Simulation summary

Calculations on Ruddlesden–Popper Na2Gd2Ti3O10 with r2SCAN yield a max. atomic-sphere spin moment ms of 6.91 μ_B.
Calculations on intermetallic YFeSn3 in Cmmm, orthorhombic with r2SCAN yield a max. atomic-sphere spin moment ms of 2.26 μ_B.
With r2SCAN, we obtain for FeCo3Ga2 in P-3m1 a max. atomic-sphere spin moment ms of 2.99 μ_B.
With r2SCAN, we obtain for VAs in Cmcm a max. atomic-sphere spin moment ms of 1.15 μ_B.
Calculations on TlCrP2Se7 in C2, monoclinic with r²SCAN+rVV10 yield a max. atomic-sphere spin moment ms of 2.84 μ_B.
With r²SCAN+rVV10, we obtain for thallium barium uranium selenide (Tl3Ba2USe6) in C2/m, monoclinic a max. atomic-sphere spin moment ms of 1.37 μ_B.
With r2SCAN, we obtain for V2RhPd5 in Pbam a max. atomic-sphere spin moment ms of 1.62 μ_B and an energy of the most stable non-altermagnetic spin configuration with respect to the most stable altermagnetic one of -25 meV per magnetic atom.
Calculations on cesium beryllium chromium sulfide (CsBeCrS3) in Cmcm, orthorhombic with r2SCAN yield a max. atomic-sphere spin moment ms of 2.80 μ_B, an average spin splitting within 1 eV below the valence band maximum of 0.014 eV, a mean spin-splitting energy over the first 1 eV of the unoccupied bands of 0.003 eV and an energy of the most stable non-altermagnetic spin configuration with respect to the most stable altermagnetic one of 0.0 meV per magnetic atom.
Calculations on cesium rubidium chromium chloride (Cs2RbCrCl6) in Fm-3m, cubic with r²SCAN+U+rVV10 yield a max. atomic-sphere spin moment ms of 2.73 μ_B.
With r²SCAN+U, we obtain for radium iron tungsten oxide (Ra2FeWO6) in I4/mmm, tetragonal a max. atomic-sphere spin moment ms of 3.46 μ_B.
Calculations on molybdenum bromide (MoBr3) in P6_3/mcm, hexagonal with r²SCAN+U+rVV10 yield a max. atomic-sphere spin moment ms of 2.25 μ_B, an average spin splitting within 1 eV below the valence band maximum of 0.021 eV, a mean spin-splitting energy over the first 1 eV of the unoccupied bands of 0.047 eV and an energy of the most stable non-altermagnetic spin configuration with respect to the most stable altermagnetic one of 0.6 meV per magnetic atom.
With r²SCAN+U, we obtain for silver copper aluminum oxide (Ag2CuAlO4) in P2/m, monoclinic a max. atomic-sphere spin moment ms of 0.94 μ_B.